DFT results

We ran r²SCAN on YFe3 (P63/mmc) and found that its bulk modulus is 111 GPa.

We ran r²SCAN on Ba$_3$Zn$_8$Ga$_3$ (#12) and found that its bulk modulus is 46 GPa.

We ran r²SCAN on Hf$_2$RhIn (#123) and found that its bulk modulus is 130 GPa.

We ran r²SCAN on NbMnSi (#62) and found that its bulk modulus is 185 GPa.

We ran r²SCAN on Ba$_3$In$_3$Al (#12) and found that its bulk modulus is 27 GPa.

We ran r²SCAN on LaAgAu$_2$Ga$_2$ (#164) and found that its bulk modulus is 96 GPa.

We ran r²SCAN on Ba$_4$Ir$_3$O$_{10}$ (#64) and found that its bulk modulus is 108 GPa.

We ran r²SCAN on Mg3Ir2Al (Fd-3m) and found that its bulk modulus is 116 GPa.